Simulation summary

Calculations on H interstitial in amorphous In-Sn-Zn-O (In:Sn:Zn = 1:1:1) (realization no. 2 of the 150-atom cell) with DFT-HSE06 (remark: a learned potential made the glass; the activation energy is too high, to judge by measurements on In-Ga-Zn oxides) yield a long-range migration barrier from the deepest site (charge +1) of 1.50 eV.
Calculations on La on Ta's site in TaN in P-62m (the lowest of the inequivalent sites, rich limits set by the pure elements or spontaneous vacancies, ignoring other compounds) with RPBE on r2SCAN geometries (remark: not checked against measurements; may not be converged with the cell's size) yield a solution energy (Ta-rich, La from bulk La) of 1.77 eV and a solution energy (N-rich, La from bulk La) of -0.20 eV.
Calculations on scandium incorporated on the zirconium sublattice adjacent to nitrogen incorporated on the oxygen sublattice (Sc(Zr)–N(O)) in m-ZrO₂ (charge -1, spin 1/2, on the O site with 4 Zr at a mean 2.21 Å, about C1 symmetry, nucleus: Zr with 6 O at 2.09 to 2.25 Å and 1 N at 2.21 Å, 2.21 Å from the atom with the most spin) with DD-PBE0 on HSE06 geometries (remark: this charge is never the stable one; the isotropic part lacks core polarization) yield an axial ⁹¹Zr hyperfine coupling b (A∥ = a + 2b) of 0.67 MHz.
With r2SCAN molecular dynamics, we obtain for one impact of a neutral 25 eV Ar atom on (110) face of tungsten, initially clean, with 14.2 F per nm² added (incident along the surface normal, path 1.68 Å from F at 1.6 Å above the top and 1.37 Å from F at 1.3 Å above the top, substrate at 0 K, depths relative to the highest host atom, positive downward) (remark: one trajectory, not a mean) a depth of the projectile (at 44.2 fs) of -0.95 Å, a depth of the projectile (at 63.5 fs) of -1.26 Å, a depth of the projectile (at 77.5 fs) of -1.86 Å, a depth of the projectile (at 90.9 fs) of -2.49 Å, a depth of the projectile (at 103.8 fs) of -3.13 Å and a depth of the projectile (at 116.7 fs) of -3.77 Å.
With DFT-HSE06, we obtain for iron incorporated on the lanthanum sublattice (Fe(La)) in hexagonal La₂O₃ in P3̄m1 (remark: this method missed its lab check on levels) an emission width at 300 K (hole capture at charge -1) of 0.79 eV.
With r2SCAN-D4/SMD//B3LYP-D4, we obtain for Hf–O bond cleavage in Hf(OH)F₂-OHf(OH)₃ (a cluster model of HfO₂) by HF together with H₃O⁺ in aqueous solution (3 extra explicit H2O, [preassociated etchant] = 1 M, via initial coordination of the entering group to the metal) (remark: this method missed its lab check; a structure keeps a stray imaginary mode; includes the metal's uptake of water; the metal may hold too few waters; forms with a further bridge, which can be much lower, were left out) a Gibbs energy of the first transition state relative to the separated reactants (Hf-F forms, 25 °C) of -123.8 kJ/mol.
Calculations on the etch step (*Si)Ge(OH)3 + H2O(g) → *SiH + Ge(OH)4(g) (H2O breaking the last Ge-Si back bond; once the site has reacted with 2 H2O) on Si₀.₅Ge₀.₅(100)-2×1 with one H saturating the dangling bond of each dimer atom (Ge site with initial Ge-O bond lengths of 1.78, 1.79 and 1.80 Å and Ge-Si of 2.39 Å, cleavage of the 2.39 Å bond, 1.22 nm² surface cell) with HSE06-D3(BJ)//r2SCAN+rVV10 with a CCSD(T) cluster correction (remark: not checked against measurements; may include the relief of strain in an etched pit; one random arrangement of the alloy) yield a reaction energy (from the separated reactants to the separated products) of 0.00 eV, a reaction energy (from the separated reactants to the adsorbed products, before desorption) of -0.52 eV and a desorption energy of the gaseous product of 0.51 eV.
Calculations on a Zn atom (neighbours O at 1.98, 2.02, 2.06 and 2.19 Å; H at 1.85 Å; nearest metal Ga at 2.87 Å; 1.75 Å from the defect) at an O vacancy holding two H (charge 0; as two H on metals; the missing O was bonded to 1 In, 2 Ga and 1 Zn; nearest metals Ga at 1.7 Å, Zn at 1.8 Å, In at 2.2 Å, Ga at 3.1 Å and In at 3.7 Å) in non-crystalline In–Ga–Zn oxide with [In]:[Ga]:[Zn] = 2:1:1 with r2SCAN ΔSCF (remark: not checked against measurements; a learned potential made the glass) yield a core-level Zn 2p binding-energy shift (relative to its element's mean in the defect-free film) of 0.34 eV.
Calculations on nitrogen incorporated on the oxygen sublattice adjacent to calcium incorporated on the hafnium sublattice (N(O)–Ca(Hf)) in baddeleyite-type HfO₂ (charge -2, spin 1/2, on the O site with 4 Hf at a mean 2.20 Å, about C1 symmetry, nucleus: O with 4 Hf at 2.11 to 2.30 Å, 2.6 Å from the atom with the most spin) with PBEsol on HSE06 geometries (remark: the sign means little, as η is near 1) yield a quadrupole coupling eQVzz/h of ¹⁷O of -0.77 MHz.
With DFT-r2SCAN, we obtain for Ga-on-Hf substitutional defect near the amorphous HfO₂/amorphous InGaZn₄O₇ heterointerface (6-coordinated site (all O) in amorphous HfO₂, 6.0 Å away from interface 2) (remark: one site in one model; involves a charge at which the stack's own anions bond to each other; a charge may be bound only by the small cell; the same calculation in HSE06 missed its lab check) an effective correlation energy U (charge +1) of 1.90 eV and an effective correlation energy U (charge 0) of -0.58 eV.
With harmonic transition-state theory on r2SCAN+rVV10//rev-vdW-DF2, we obtain for Si₂H₆* → 2 SiH₃* on Cl-precovered Rh(211) (5.6 Cl/nm²) (in-plane cell area 1.07 nm²) (remark: the same calculation in rev-vdW-DF2 missed its lab check on clean surfaces' barriers; an adsorbed state may be short-lived; the path may rise further; only an estimate, as no saddle converged; the slab's lower magnetic state isn't used) a log10 of the backward rate constant in s⁻¹ (300 °C, per site at unit coverages) of -29.9.
With HISS, we obtain for Sn on Ga's site with added F near the interface of amorphous HfO2 on amorphous InGaZnO4 (2.9 Å into the amorphous InGaZnO4 from interface 1) (remark: one site in one model; its depth differs with its charge; not checked against measurements) a binding energy (positive if bound) relative to a free F atom (Fermi level at the VBM of amorphous InGaZnO4) of 1.05 eV, a binding energy (positive if bound) relative to a free F atom (Fermi level at mid-gap of amorphous InGaZnO4) of 2.83 eV and a binding energy (positive if bound) relative to a free F atom (Fermi level at the CBM of amorphous InGaZnO4) of 4.60 eV.